Simulation summary

HSE06 predicts that a neutral Pd-on-Au antisite (PdAu) in trigonal Pd7Au2 (P-31m, trigonal) (27-atom supercell, Au-rich conditions) (remark: doubtful: it includes the strain energy of another functional's geometry) has a formation energy of 0.25 eV.
SCAN gives a neutral Ga vacancy (VGa) (site 1 of 3) in trigonal GaBAs2 (P3m1, trigonal) (48 atoms per supercell, pure elements as reference) (remark: doubtful: it includes the strain energy of another functional's geometry) a formation energy of 1.75 eV.
PET-OMat-S (machine-learned potential) gives a neutral Pd-on-Pt antisite (PdPt) in orthorhombic MgPtPdAg (Pmmm, orthorhombic) (32 atoms per supercell, pure elements as reference) a formation energy of 0.02 eV.
PBEsol predicts that a neutral Si-on-Mn antisite (SiMn) in orthorhombic MnAlSi (Pnma, orthorhombic) (24 atoms per supercell, pure elements as reference) has a formation energy of 4.29 eV.
MACE-MPA-0 (machine-learned potential) predicts that a neutral Ta vacancy (VTa) in trigonal TiTa2Ru6Al3 (P-3m1, trigonal) (36 atoms per supercell, pure elements as reference) has a formation energy of 4.53 eV.
PBEsol+D3(BJ) predicts that a neutral S vacancy (VS) (site 2 of 6) in monoclinic CdZn5S6 (Cm, monoclinic) (24 atoms per supercell, pure elements as reference) (remark: doubtful: it includes the strain energy of another functional's geometry) has a formation energy of 3.81 eV.
r2SCAN predicts that a neutral Zr vacancy (site 2 of 4) in Hf3Zr4CN6 (P1) (28-atom cell, from the pure elements) has a formation energy of 3.68 eV.
PET-OMAD-S (machine-learned potential) gives a neutral Ta vacancy in TaNbW4Mo2 (P-4m2) (32-atom cell, from the pure elements) a formation energy of 4.12 eV.
r2SCAN predicts that a neutral Ag-on-Au antisite (AgAu) (13-fold site) in tetragonal Au4Ag3Al (P4/mmm, tetragonal) (32 atoms per supercell, pure elements as reference) has a formation energy of 0.33 eV.
PET-OMat-S (machine-learned potential) gives a neutral Pt interstitial in SrMg2PtGe (I4mm) (25-atom cell, from the pure elements) a formation energy of -0.05 eV.
optB86b-vdW predicts that a neutral Ge-on-Fe antisite (GeFe) in rhombohedral YFeGe2 (R-3m, rhombohedral) (32 atoms per supercell, pure elements as reference) (remark: not the ground state; doubtful: it includes the strain energy of another functional's geometry) has a formation energy of 0.76 eV.
r2SCAN+rVV10 gives a neutral P vacancy (VP) (next to 4 Ga) in tetragonal ordered In0.4Ga0.6P (I-4m2, tetragonal) (30 atoms per supercell, pure elements as reference) a formation energy of 4.02 eV.
r2SCAN+SOC predicts that a neutral Sr vacancy in Sr2YRh4Sb3 (P-4m2) (30-atom cell, from the pure elements) (remark: doubtful: it includes the strain energy of another functional's geometry) has a formation energy of 3.13 eV.
PBEsol gives a neutral As vacancy (VAs) (next to 6 Ca and 3 Cu) in trigonal CaCuAs (P31m, trigonal) (27 atoms per supercell, pure elements as reference) a formation energy of 3.39 eV.
r2SCAN predicts that a neutral Ca vacancy in LiCaN (P42/mmc) (24-atom cell, from the pure elements) has a formation energy of 5.25 eV.
PBEsol predicts that a neutral Sc-on-Au antisite (ScAu) in tetragonal ScPdAuAg (I-4m2, tetragonal) (32 atoms per supercell, pure elements as reference) has a formation energy of 0.78 eV.